Compound & System & Theory & Remark & Result \\
\hline
atomic H coadsorbed with 3.9 preadsorbed N atoms per nm² on Ru(0001) & 1.02 nm² surface supercell & optB88-vdW//rev-vdW-DF2 & the same calculation in rev-vdW-DF2 missed its lab check on clean surfaces; the search may have missed a lower arrangement of the layer & formation energy (against H2(g)) -0.39 eV; change in adsorption energy from the clean surface (positive if weaker) 0.16 eV \\
fluorine interstitial in low-density a-InGaZnO4 with a density of 4.75 g cm⁻³ & site where it relaxes to a fluoride ion in charge state -1, F coordinated to two In atoms at 2.17 and 2.25 Å, EF at the CBM, relative to ½F2 & DD-PBE0 & a learned potential made the glass; not checked against measurements; one site in one model & formation energy (charge -1) -3.95 eV \\
MoO(PhEt) adsorbed on Mo(110) & PhEt: ethylbenzene & RPBE//rev-vdW-DF2 & the same calculation in rev-vdW-DF2 missed its lab check & formation energy (against Mo(s), CH4(g), H2O(g) and H2(g)) 7.64 eV \\